At the DD-RSH-CAM level, interstitial H in scheelite-type CaMoO4 in I41/a shows a ZPL (h⁺ capture at q = 0) of 4.50 eV, a Franck–Condon relaxation energy on hole trapping by the 0 charge state of 1.21 eV, a ⟨ħω⟩ (h⁺ capture, initial q = 0) of 86 meV, a lower-bound Huang-Rhys factor for capture of a hole by the defect with charge 0 of 14.1, a crossing-point barrier for nonradiative multiphonon hole capture by the center in charge state 0 of 2.22 eV and a luminescence band maximum for radiative capture of a hole by the defect with charge 0 of 3.28 eV.

According to hybrid DFT (HSE06), ZnNi9O10(110) surface in P-1, no. 2 (Ni5O5 termination above ZnNi4O5, from the bulk band edges) has an E_vac − E_VBM of 5.73 eV.

According to hybrid DFT (HSE06), a random alloy of Ti0.1Zr0.9S3 in P21/m has a calculated energy gap of 1.90 eV.

According to r2SCAN+rVV10, CuN3(110) surface in I41/amd, no. 141 (N termination above CuN, from the bulk band edges) has an E_vac − E_VBM of 4.74 eV.

At the DFT (r2SCAN) level, the (101) surface of HfAu in P4/nmm (ending in Au over Au) shows an E_vac − E_F of 4.44 eV.

At the DD-RSH-CAM level, a Sc atom occupying a Si lattice site in sinoite (Si2ON2) (remark: further charges may be stable) shows an emission bandwidth at 300 K for electron capture by a center of charge 0 of 0.83 eV.

At the DFT (r2SCAN) level, the (10-12) surface of CaAl12O19 in P63/mmc (ending in half a plane of Al over AlO) shows a calculated forbidden gap width at the crystal surface of 0.00 eV.

According to r2SCAN+rVV10, ordered Mg0.5Zn0.5Se in I-42d, no. 122 has a nearest-neighbour bond length d(Zn–Se) of 2.45 angstrom and a nearest-neighbour bond length d(Mg–Se) of 2.56 angstrom.

According to DFT (r2SCAN), HfTi2Pt4Sb4(101) surface in I-42m, no. 121 (a half-occupied layer of Sb termination above Pt) has an E − E_VBM of occupied surface states of 0.40 eV, a lowest empty surface level below the bottom of the conduction band of 0.51 eV and an isotropic part of the surface stress tensor (positive for tension) of 1.2 N/m.

According to hybrid DFT (HSE06), a Mn atom occupying an Y lattice site in Ba2Y2O5 in C2/m, no. 12 (remark: further charges may be stable) has a (+/2+) charge transition level above the VBM of 0.60 eV, a (+/2+) charge transition level below the CBM of 3.74 eV, a (0/+) charge transition level above the VBM of 1.24 eV, a (0/+) charge transition level below the CBM of 3.11 eV, a (-/0) charge transition level above the VBM of 1.99 eV and a (-/0) charge transition level below the CBM of 2.36 eV.

According to DFT (r2SCAN), the (112) surface of MnPd6In in P4/mmm (ending in MnPd6In over MnPd6In) has a Δz of surface Pd (positive away from the slab center) of -0.03 angstrom, a Δz of surface Mn (positive away from the slab center) of -0.12 angstrom and a Δz of surface In (positive away from the slab center) of 0.08 angstrom.

At the DFT (r2SCAN) level, Zn2OS(110) surface in I-42d, no. 122 (Zn termination above OS, from the bulk band edges) shows an electron affinity of 4.48 eV.

At the r2SCAN+rVV10 with HSE06 band edges level, interstitial Zr in beta-ZrNBr (in the growth that favours it most) (remark: further charges may be stable) shows a formation energy (E_F = E_g/2) of 0.43 eV.

According to r2SCAN+rVV10, MgGa2SnAs4(001) surface in I-42m, no. 121 (a half-occupied layer of Ga termination above 2 As, from the bulk band edges) has an electron affinity of 4.27 eV.

According to r2SCAN+rVV10 with HSE06 band edges, a P atom occupying a S lattice site in 1T-PtS2 in P-3m1, no. 164 has a (-/0) charge transition level above the VBM of 0.29 eV and a (-/0) charge transition level below the CBM of 0.94 eV.

At the r2SCAN+U level, the (111) surface of Ba2NiRhO6 in Fm-3m (ending in half a plane of Ni over BaO3) shows a surface formation energy of 0.96 J/m2.